DFT results

r2SCAN+rVV10 predicts that a single Ta adatom at a B step (with a triangular microfacet) of Rh(111) (remark: this method missed its lab check on metal adatoms; the adatom is metastable, as it's lower once it enters or rearranges the surface; the slab's magnetism may be an artefact) has an adsorption energy at the step's foot, from the free atom (negative if bound) of -9.117 eV. RPBE predicts that a lone In adatom at a square-microfaceted A step on Hf(0001) (remark: the same calculation in r2SCAN+rVV10 missed its lab check on metal adatoms; the program warned about an electronic state; the slab's magnetism may be an artefact) has an adsorption energy at the step's foot, from the free atom (negative if bound) of -2.943 eV. RPBE predicts that a stepped Ag(100) surface with a single Co adatom at a close-packed step (remark: the same calculation in r2SCAN+rVV10 missed its lab check on metal adatoms) has an adsorption energy at the step's foot, from the free atom (negative if bound) of -2.378 eV. RPBE gives a single Al adatom at a B step (with a triangular microfacet), with Zn in every second site of its edge, of Al(111) (remark: the same calculation in r2SCAN+rVV10 missed its lab check on metal adatoms; the adatom is metastable, as it's lower once it enters or rearranges the surface; the added element's arrangement is assumed) an adsorption energy at the step's foot, from the free atom (negative if bound) of -2.837 eV.